Computed values

Co3RuS8 (R-3) / PBEsol+DMFT at 600 K with a fixed double counting, paramagnetic / DMFT gap in the paramagnetic phase: 0.0 eV / m*/m<sub>band</sub> (DMFT): 2.8 / linear specific-heat coefficient γ (DMFT, per f.u.): 66.3 mJ/(mol K²) / largest equal-time local moment ⟨m_z²⟩^(1/2) from dynamical mean-field theory (DMFT): 1.54 Bohr magnetons / maximum persistent local magnetic moment along one axis in the paramagnetic state (DMFT): 0.9 Bohr magnetons
K<sub>2</sub>CSe<sub>3</sub> (C2/c, No. 15) / HSE06 / theoretical direct band gap: 2.19 eV
FeSiO<sub>4</sub> (I-4, No. 82) / r²SCAN+U / magnetic moment per atom: 0.00 μB per atom
NiCuCl<sub>3</sub> (Cmcm, No. 63) / PBE / largest site-resolved magnetic moment: 1.37 Bohr magnetons / magnetisation μ<sub>0M</sub>: 0.00 T / energy advantage of parallel spin alignment over the best alternative arrangement: -30 meV per magnetic atom
Li<sub>7</sub>N<sub>2</sub>Br (R-3m, No. 166), start: r²SCAN / GW (G0W0 from r²SCAN) / theoretical bandgap: 2.93 eV
BaLi<sub>5</sub> (P6/mmm, No. 191) / r2SCAN / V/N: 29.9 Å^3/atom
Cs2SiSe4 (C2/m) / r²SCAN+rVV10 / magnetic moment per atom: 0.00 μB per atom
HfLiKF<sub>6</sub> (P4/nmm, No. 129) / r2SCAN / magnetic moment per atom: 0.00 μB per atom
vanadium arsenide (Cmcm, No. 63) / r2SCAN / V/N: 16.4 Å^3/atom
LaGdF6 (P-6m2) / r2SCAN (remark: the magnetic order is undecided) / largest site-resolved magnetic moment: 6.89 Bohr magnetons / magnetisation μ<sub>0M</sub>: 0.79 T / energy advantage of parallel spin alignment over the best alternative arrangement: 0.0 meV per magnetic atom
uranium monosilicide (Pnma, No. 62) / r2SCAN / magnetic moment per atom: 1.71 μB per atom
RhThAsN (P4/nmm, No. 129) / r2SCAN / V/N: 18.0 Å^3/atom